{"formula": "rubidium copper sulfide (Rb3Cu8S6)", "sg": "C2/m", "xc": "r²SCAN", "S-p fraction of N(EF) [%]": 50}
{"formula": "potassium copper sulfide (K4Cu4S5)", "sg": "Cmmm", "xc": "r²SCAN", "S-p fraction of N(EF) [%]": 62}
{"formula": "lead niobium sulfide (PbNbS3)", "sg": "Pc", "xc": "PBEsol", "S-p fraction of N(EF) [%]": 47}
{"formula": "potassium copper sulfide (K3Cu4S8)", "sg": "Imm2", "xc": "r²SCAN", "S-p fraction of N(EF) [%]": 89}